DFT results

W(110) [Im-3m]/cubic La2O3(110) by r2SCAN+rVV10 → smallest cross-interface atomic separation 1.86 Å, interface dipole Δ 3.45 eV
cubic TiN(100) contact to cubic Si(100) by r2SCAN+rVV10 with HSE06 band edges (remark: this method failed a lab check: a barrier's change between two metals on one substrate) → ΦBn 0.652 eV, ΦBp 0.464 eV [experiment: TiN on Si: Schottky barrier for electrons = 0.49 eV ((100) face, n-type, I-V), Schottky barrier for holes = 0.69 eV (p-type, as-deposited reactively sputtered TiN film)]
orthorhombic Mo2C(111)/orthorhombic Si2N2O(110), lattice match 2 by r2SCAN+rVV10 (remark: this method failed a lab check: work of separation) → W_sep 2.51 J m-2
rhombohedral NiS(11-20) contact to monoclinic HfS3(001), lattice match 2 by r2SCAN+rVV10 with HSE06 band edges (remark: this method failed a lab check: a barrier's change between two metals on one substrate) → ΦBn 0.528 eV, ΦBp 1.41 eV
cubic BaTe(100)/tetragonal BaTe2(112) by r2SCAN+rVV10 → W_sep 0.481 J m-2, smallest cross-interface atomic separation 3.44 Å, interface dipole Δ -0.337 eV
P21/m HfSe3(001) on Pnma Sn2S3(101) by r2SCAN+rVV10 with HSE06 band edges → valence band offset ΔEv (positive if lower in Sn2S3) -0.676 eV, conduction band offset ΔEc (positive if lower in Sn2S3) -1.07 eV
Ibam SiS2(010) on C2/m BiS2(10-1) by r2SCAN+rVV10 with HSE06 band edges → valence band offset ΔEv (positive if lower in BiS2) -1.19 eV, conduction band offset ΔEc (positive if lower in BiS2) 1.26 eV
La2TeI2 bilayer by r2SCAN+rVV10 → work of separation W_sep 0.207 J m-2, interlayer shear stiffness 9.56 GPa/nm, interlayer gap between outermost atomic planes 3.32 Å